[GGA-PBEsol] Fr6H2BrCl3 [Cm], -3% biaxial strain in the (100) plane: cell volume per atom = 39.6 Å3/atom
[SevenNet-0 (machine-learned potential)] CdCu2SnTe3Se [Cm]: cell volume per atom = 29.7 Å3/atom
[mBEEF] ordered In0.75Al0.25As0.5P0.5 [Cmm2]: cell volume per atom = 25.6 Å3/atom
[DFT-LDA] Sn4PbSe5 [I4/m]: cell volume per atom = 26.0 Å3/atom
[GGA-PBEsol] V2MoCr [Fm-3m], +1.5% uniaxial strain parallel to [110]: cell volume per atom = 13.0 Å3/atom
[MACE-MPA-0 (machine-learned potential)] SrMgHfPt2 [I-4m2]: cell volume per atom = 23.0 Å3/atom
[r²SCAN-L] CaAgAl6 [P4/mmm]: cell volume per atom = 19.7 Å3/atom
[GGA-PBEsol] In2GaBSb4 [Pmm2]: cell volume per atom = 28.4 Å3/atom